crystal & symmetry & method & result \\
\hline
monoclinic MgCrF5 & P21/c & r²SCAN+U & formation energy from the elements -3.33 eV per atom \\
Sc2TeSe & P63/mmc & r²SCAN & n(Se 4p) per atom summed over filled states 4.7; DOS-weighted average of E − E_F over occupied Se 4p states -5.46 eV \\
Rh2CuSb & I4/mmm & r²SCAN & imaginary dielectric function ε_2 (interband only) at 3 eV 10; imaginary dielectric function ε_2 (interband only) at 5 eV 6.4 \\
orthorhombic Ti4MnGa3 & Pmm2 & r²SCAN & bare plasma frequency ω_pl 2.94 eV; RMS Fermi velocity 2.83 ×10⁵ m/s; figure of merit ρ_0λ 17.6 ×10⁻¹⁶ Ω m²; min. plasma freq. 0.88 eV; maximum plasma energy ħω_p 4.53 eV; best-axis ρλ 7.96 ×10⁻¹⁶ Ω m² \\
CuMnS2 & P-4m2 & r²SCAN & spectral reflectance R(λ) at 450 nm 26 %; spectral reflectance R(λ) at 550 nm 15 %; spectral reflectance R(λ) at 633 nm 6 %; spectral reflectance R(λ) at 650 nm 4 % \\
monoclinic potassium metaphosphate & P21/c & r²SCAN & effective hole mass along a direction tilted 5° from the c axis 22 m0; hole eff. mass (b direction) 49 m0 \\
triclinic K2Cu3Ge5O14 & P-1 & r²SCAN & effective electron mass at 23° to the [1−10] direction 4.4 m0; effective electron mass at 16° to the [110] direction 13 m0; electron effective mass at 6° from c* 38 m0 \\
rhombohedral Na2BaSr2Sn2 & R-3m & r²SCAN & E above hull 44 meV/atom; cohesive energy (E_coh) 2.58 eV per atom; density 3.85 g/cm³; formation enthalpy with spin-orbit coupling -0.541 eV per atom \\